At the r2SCAN level, MgLiCuSnSe4 [I-4] shows a mass per unit volume of 4.449 g/cm³, a ⟨dNN⟩ of 2.482 angstrom, a unit-cell edge length a of 5.802 angstrom, a unit cell dimension c of 11.74 angstrom, an average nearest-neighbor distance around Cu (CN = 4) of 2.441 angstrom and an average nearest-neighbor distance around Li (CN = 4) of 2.517 angstrom.
According to HSE06, YGaN2 [R3m] has an E_form of -0.85 eV atom⁻¹.
At the PET-OMat-S (machine-learned potential) level, MgYAu4 intermetallic [F-43m] shows a G_VRH of 25.36 GPa, a Young's modulus (Voigt–Reuss–Hill average) of 70.18 GPa, an elastic modulus C11 of 123.6 GPa, an elastic modulus C12 of 88.87 GPa, an elastic modulus C44 of 32.67 GPa and a ν_VRH of 0.384.
At the GW (G0W0 from PBEsol) level, Ba2ZrGeO6 [P4/mmm] (in the Ba2ZrSnO6 lattice) shows a calculated VBM–CBM gap of 2.75 eV.
According to PET-OMat-S+D3(BJ) (machine-learned potential), K2PbSe2O8 [R-3m] (-2.4% biaxial strain in the (11-20) plane, other dimensions held) has an energy relative to the unstrained structure of 6.239 meV per atom and an average in-plane stress (tensile positive) of -2.889 GPa.
At the LDA level, Ga6AlBi7 intermetallic [R3m] shows a volume of 30.6 A^3/atom.
At the PBEsol+DMFT level, the nickel platinum fluoride NiPtF6 [R-3] (+1.5% biaxial strain parallel to (10-10), zero out-of-plane strain) shows a calculated VBM–CBM gap of 2.85 eV.
According to PBEsol, Ti3VC3N [Amm2] has a Debye temperature derived from elastic moduli of 978.8 K.
At the mBEEF level, Bi2Si2O7 [C2/m] shows a hole effective mass mh* harmonically averaged over directions of 0.897 m_0.
According to r2SCAN, LiLa2AuO2Se2 [P-4m2] (remark: without LO-TO splitting) has an ω_max(Γ) of 440 cm⁻¹.
According to PBEsol, ordered Cd0.25Zn0.75S0.5Se0.5 [Amm2] (remark: doubtful) has a total (electronic + ionic) dielectric constant of 10.1.
At the PET-OMAD-S (machine-learned potential) level, HfZrMoN2 [R3m] shows an elastic modulus C44 of 53.60 GPa, a ν_VRH of 0.346, a longitudinal sound velocity vl (polycrystalline) of 5.746 km s⁻¹, a transverse sound velocity vt of the polycrystalline aggregate of 2.789 km s⁻¹ and a Debye temperature derived from elastic moduli of 399.1 K.
According to HSE06, Ta2WTiC2 [Pm] has an electronic density of states near the Fermi level (within about 0.2 eV) of 0.212 states/eV per atom.
According to HSE06, Y3GaO [Pm-3m] has a min. optical phonon freq. at Γ (imag. as negative) of 105.2 cm⁻¹.
According to HSE06, Ru2Al3 intermetallic [I4/mmm] ([100], [001] shear strain component = +2.25%) (remark: without LO-TO splitting) has an ω_max(Γ) of 422 cm⁻¹.
According to PBEsol, the rubidium lithium zinc oxide RbLiZnO2 [P3m1] has a hole effective mass mh* harmonically averaged over directions of 1.310 m_0, a G_VRH of 42.63 GPa, a Young's modulus (Voigt–Reuss–Hill average) of 107.1 GPa, an elastic modulus C11 of 128.9 GPa and an elastic modulus C12 of 46.06 GPa.
According to r2SCAN0, the barium copper oxide BaCu2O4 [I41/a] has a calculated VBM–CBM gap of 3.14 eV.
According to r2SCAN, BaHOBr [P63mc] has a min. optical phonon freq. at Γ (imag. as negative) of 23.79 cm⁻¹.
At the PET-OMAD-S (machine-learned potential) level, Ga4AlAs5 [I-4m2] shows an E_form of -0.33 eV atom⁻¹.
In experiments on KCN (cubic, Fm-3m), the refractive index is 1.41 (at 589 nm). According to HSE06+BSE, KCN (potassium cyanide) [Pmmn] has an EB of the lowest-lying direct exciton of 3.351 eV, an EX (lowest bright state) of 3.843 eV and a refractive index n at 589 nm with electron-hole interaction of 1.550.
At the PET-OMat-S (machine-learned potential) level, Ga4AlAs2Sb3 [Imm2] (remark: without LO-TO splitting) shows an ω_max(Γ) of 325 cm⁻¹.
At the LDA level, MgPd5Al4 intermetallic [P4/mmm] shows an E_form of -0.90 eV atom⁻¹.
According to PBEsol, ordered AlP0.75As0.25 [Amm2] (-4.5% biaxial strain parallel to (010)) has a min. optical phonon freq. at Γ (imag. as negative) of 71.78 cm⁻¹, a direction-averaged lattice contribution to the thermal conductivity at 300 K of 38.07 W/mK and an average κL at 300 K (isotopically pure) of 38.07 W/mK.
According to r2SCAN, Si2CSn [Fmm2] has a volume of 18.7 A^3/atom.
According to PBEsol, CuPS3 [P42/mnm] (+3.6% uniaxial strain along [001]) has a volume of 20.3 A^3/atom.
At the HSE06 level, MgHfIrTl intermetallic [F-43m] shows a volume of 17.9 A^3/atom.
At the DD-r2SCANH level, BaCO3 (barium carbonate) [Ama2] shows a calculated Eg (direct) of 8.136 eV.
At the r2SCAN+SOC level, Pd2LiCd5 [Cmmm] shows an E_form of -0.32 eV atom⁻¹.
According to HSE06, ordered Cs0.25K0.75H [I4/mmm] (+0.8% biaxial strain parallel to (001)) has a calculated Eg (direct) of 3.582 eV.
At the PBEsol level, KTaSe2 [P-6m2] (remark: without LO-TO splitting) shows an ω_max(Γ) of 268 cm⁻¹.
At the r2SCAN+D3(BJ) level, TaVCSe2 [P3m1] shows an electronic density of states near the Fermi level (within about 0.2 eV) of 0.222 states/eV per atom.
According to OFR2, La2PtPd intermetallic [Fm-3m] has an E_form of -0.92 eV atom⁻¹.